KAlTe2 (I4/mcm) | ensemble Monte Carlo (on r2SCAN's valleys corrected by HSE06) | electron ⟨v⟩ over the first 50 nm travelled at F = 100 kV/cm: 1.18 10⁷ cm/s | electron drift velocity v$_d$ at E = 100 kV/cm: 0.95 10⁷ cm/s
As$_4$CdGe$_2$Mg (I-4, no. 82) | ensemble Monte Carlo (on r2SCAN's valleys corrected by HSE06) | electron ⟨v⟩ over the first 50 nm travelled at F = 100 kV/cm: 4.95 10⁷ cm/s | electron drift velocity v$_d$ at E = 100 kV/cm: 0.56 10⁷ cm/s
MgSe$_3$Zn$_2$ (Cc, no. 9) | ensemble Monte Carlo (on r2SCAN's valleys corrected by HSE06) | electron ⟨v⟩ over the first 50 nm travelled at F = 100 kV/cm: 2.79 10⁷ cm/s | electron drift velocity v$_d$ at E = 100 kV/cm: 1.11 10⁷ cm/s
CdCu$_2$GeS$_3$Se (Cm, no. 8) | ensemble Monte Carlo (on r2SCAN's valleys corrected by HSE06) | electron ⟨v⟩ over the first 50 nm travelled at F = 100 kV/cm: 3.10 10⁷ cm/s | electron drift velocity v$_d$ at E = 100 kV/cm: 0.81 10⁷ cm/s